DFT results

crystal, symmetry, system, theory, remark, result
TaMo4 (110) surface, No. 87, t_film = 5.0 Å, LDA, -, density of states within about 0.2 eV of the Fermi level 1.052 states/eV per atom
Co2PtNi2 (11-20) surface, No. 160, t_film = 7.7 Å, PBEsol, -, density of states within about 0.2 eV of the Fermi level 1.335 states/eV per atom; spin polarisation near the Fermi level -70.92 %; largest spin moment on one atom 1.953 μB
AgAl, P-6m2, "(11-20) surface, 5.9 Å film", PBE, -, density of states within about 0.2 eV of the Fermi level 0.347 states/eV per atom
rock-salt titanium nitride (001) surface, -, t_film = 8.3 Å, LDA (VWN), -, density of states within about 0.2 eV of the Fermi level 0.514 states/eV per atom
NaGa4, -, "(100) film, about 8 Å thick", optB88-vdW, doubtful, density of states within about 0.2 eV of the Fermi level 0.429 states/eV per atom
FeB-type hafnium monosilicide (100) surface, -, t_film = 10.2 Å, rVV10, -, density of states within about 0.2 eV of the Fermi level 0.629 states/eV per atom
NiCuAl2 (010) surface, No. 8, t_film = 7.3 Å, PBE, doubtful, density of states within about 0.2 eV of the Fermi level 0.414 states/eV per atom
Sn, Fm-3m, "(001) surface, 9.5 Å film", r²SCAN, -, density of states within about 0.2 eV of the Fermi level 0.465 states/eV per atom